Calculated properties

La6As2TeSe3 (C2/m) was studied in r²SCAN+rVV10, where its elastic constant (C44) equals 74.2 GPa, its elastic constant (C55) equals 30.9 GPa, its elastic constant (C66) equals 26.1 GPa, its elastic constant (C15) equals 22.4 GPa, its elastic constant (C25) equals -11.3 GPa and its elastic constant (C35) equals -9.4 GPa.
Within r²SCAN+rVV10, C34H28CaN2O8P2 (C2) is found to have an elastic constant (C44) of 6.3 GPa, an elastic constant (C55) of 9.7 GPa, an elastic constant (C66) of 5.8 GPa, an elastic constant (C15) of -1.3 GPa, an elastic constant (C25) of 3.7 GPa and an elastic constant (C35) of -14.3 GPa.
Within r²SCAN+U, Ca3V2Si3O12 (P-1) is found to have an elastic constant (C11) of 257 GPa, an elastic constant (C12) of 102 GPa, an elastic constant (C13) of 112 GPa, an elastic constant (C22) of 259 GPa, an elastic constant (C23) of 107 GPa and an elastic constant (C33) of 248 GPa.
Sr3Zn4Ga2 (C2/m) was studied in r²SCAN, where its elastic constant (C44) equals 30.4 GPa, its elastic constant (C55) equals 15.2 GPa, its elastic constant (C66) equals 22.1 GPa, its elastic constant (C15) equals -1.3 GPa, its elastic constant (C25) equals 6.5 GPa and its elastic constant (C35) equals -7.3 GPa.
ScMg2Pt (Cmcm) was studied in r²SCAN, where its elastic constant (C11) equals 105 GPa, its elastic constant (C12) equals 84.7 GPa, its elastic constant (C13) equals 61.3 GPa, its elastic constant (C22) equals 109 GPa, its elastic constant (C23) equals 52.8 GPa and its elastic constant (C33) equals 111 GPa.
Within r²SCAN, Ca3PdGa3Ge2 (P-62m) is found to have an elastic constant (C11) of 113 GPa, an elastic constant (C12) of 38.3 GPa, an elastic constant (C13) of 40.9 GPa, an elastic constant (C33) of 139 GPa and an elastic constant (C44) of 59.9 GPa.
Within r²SCAN, La3Mg2Sb3O14 (R-3m) is found to have an elastic constant (C11) of 270 GPa, an elastic constant (C12) of 95.1 GPa, an elastic constant (C13) of 103 GPa, an elastic constant (C33) of 304 GPa, an elastic constant (C44) of 90.0 GPa and an elastic constant (C14) of 5.8 GPa.
Within r²SCAN, HoScS3 (Pnma) is found to have an elastic constant (C11) of 188 GPa, an elastic constant (C12) of 58.4 GPa, an elastic constant (C13) of 62.9 GPa, an elastic constant (C22) of 114 GPa, an elastic constant (C23) of 46.6 GPa and an elastic constant (C33) of 123 GPa.
niobium(V) oxynitride (NbON) (Fdd2) was studied in r²SCAN, where its elastic constant (C44) equals 81.3 GPa, its elastic constant (C55) equals 180 GPa and its elastic constant (C66) equals 137 GPa.
Within r²SCAN+U, nickel(II) pyrovanadate (Ni2V2O7) (P21/c) is found to have an elastic constant (C11) of 193 GPa, an elastic constant (C12) of 73.3 GPa, an elastic constant (C13) of 77.1 GPa, an elastic constant (C22) of 198 GPa, an elastic constant (C23) of 85.2 GPa and an elastic constant (C33) of 196 GPa.
Cs3PaPu3Se8 (R-3m) was studied in r²SCAN+rVV10, where its elastic constant (C11) equals 61.2 GPa, its elastic constant (C12) equals 17.2 GPa, its elastic constant (C13) equals 18.4 GPa, its elastic constant (C33) equals 53.5 GPa, its elastic constant (C44) equals 16.2 GPa and its elastic constant (C14) equals -6.8 GPa.
Within r²SCAN, AlTi3N2 MAX phase is found to have an elastic constant (C11) of 374 GPa, an elastic constant (C12) of 96.5 GPa, an elastic constant (C13) of 112 GPa, an elastic constant (C33) of 356 GPa and an elastic constant (C44) of 143 GPa.
RuTa2O7F (Cmmm) was studied in r²SCAN, where its elastic constant (C11) equals 409 GPa, its elastic constant (C12) equals 177 GPa, its elastic constant (C13) equals 77.6 GPa, its elastic constant (C22) equals 490 GPa, its elastic constant (C23) equals 54.9 GPa and its elastic constant (C33) equals 655 GPa.
Gd2(CN2)NBr (Cmmm) was studied in r²SCAN, where its elastic constant (C11) equals 134 GPa, its elastic constant (C12) equals 59.4 GPa, its elastic constant (C13) equals 50.5 GPa, its elastic constant (C22) equals 181 GPa, its elastic constant (C23) equals 61.2 GPa and its elastic constant (C33) equals 149 GPa.
Within r²SCAN, ScNb2Ga4 (I4/mmm) is found to have an elastic constant (C11) of 211 GPa, an elastic constant (C12) of 107 GPa, an elastic constant (C13) of 73.4 GPa, an elastic constant (C33) of 239 GPa, an elastic constant (C44) of 68.1 GPa and an elastic constant (C66) of 129 GPa.
Within r²SCAN, Sr2Zn5Ga3 (P-4m2) is found to have an elastic constant (C11) of 101 GPa, an elastic constant (C12) of 22.4 GPa, an elastic constant (C13) of 48.2 GPa, an elastic constant (C33) of 83.6 GPa, an elastic constant (C44) of 34.6 GPa and an elastic constant (C66) of 26.5 GPa.